Simulation summary

Cu₃S₈Tl₃V₂ [#5] by DFT-r2SCAN → volume per atom 23.5 A^3/atom